## CaCdAl8O14 [C2]
mBEEF results
m<sub>e</sub>*: 0.51 m₀

## orthorhombic In<sub>2</sub>Al<sub>2</sub>AsSb<sub>3</sub> [No. 25]
DFT-HSE06 results
m<sub>e</sub>*: 0.07 m₀

## Ca2CdO3 [Immm]
DFT-PBEsol results
m<sub>e</sub>*: 0.34 m₀

## monoclinic MgAl<sub>2</sub>SeS<sub>3</sub> [No. 8]
DFT (LDA) results
m<sub>e</sub>*: 0.43 m₀

## tetragonal Ag<sub>2</sub>CdGeTe<sub>4</sub> [No. 82]
HISS results
m<sub>e</sub>*: 0.11 m₀

## AgIO3 [R3m]
r2SCAN+D4 results
m<sub>e</sub>*: 0.56 m₀

## monoclinic Sr<sub>2</sub>CaPbS<sub>4</sub> [No. 10]
DFT (LDA) results
m<sub>e</sub>*: 0.43 m₀

## CsNaMg2SbAs [Imm2]
DFT (LDA) results
m<sub>e</sub>*: 0.13 m₀

## cubic VRhGe [No. 216]
mTASK results
m<sub>e</sub>*: 0.43 m₀

## orthorhombic Cs<sub>2</sub>SnP<sub>2</sub> [No. 72]
r2SCAN+SOC results
m<sub>e</sub>*: 0.93 m₀

## CsKBrI [R3m]
MS2 results
m<sub>e</sub>*: 0.39 m₀

## Mg2SeI2 [P-3m1]
DFT (LDA) results
m<sub>e</sub>*: 0.37 m₀